Computed values

Task: estimate the DD-PBE0 on HSE06 geometries result for a substitutional Nb dopant (Nb_{Si}) in Si-I (charge -1, spin 1, about Td symmetry, nucleus: Nb with 4 Si at 2.50 Å, part of the defect and with the most spin) (remark: not checked against measurements).
Answer: ⁹³Nb quadrupolar coupling constant (CQ) 0.00 MHz